| crystal | space group | system | theory | calculated band gap [eV] |
|---|---|---|---|---|
| In₂ZrCl₆(001) | C2/m, monoclinic | slab thickness = 5.7 Å | PBEsol | 2.50 |
| CdSn₂O₂Br₂ | C2/m, monoclinic | - | r²SCAN+rVV10 | 2.29 |
| Sr3Cu4Al2 | C2/m | (110) surface, 16.0 Å film | HISS | 0.00 |
| HfTa₅W₆(001) | Immm, orthorhombic | slab thickness = 13.7 Å | HSE06 | 0.00 |